Calculated properties

Compound, Symmetry, Method, Lowest optical phonon at the zone centre (negative if imaginary) [cm⁻¹]
CN₄V₂Zr₃, No. 156, PET-OMat-S (machine-learned potential), 78.76